PBEsol+DMFT predicts that Fe-site Pb (Pb_Fe) in tetragonal FeK₂O₄Tl (I-4, no. 82) (1 of 4 replaced) (remark: not the ground state) has a long-time d-shell moment in the paramagnet (maximum over sites) of 4.615 Bohr magnetons and a largest unscreened (instantaneous) d-shell local moment of 4.652 Bohr magnetons.
WC predicts that the neutral Ba self-interstitial (Baᵢ) in cubic B₃Ba₄N₆Na (Im-3m, no. 229) (28-atom supercell, elemental reference states) (remark: doubtful: it includes the strain energy of another functional's geometry) has a ΔE_f of 4.64 eV.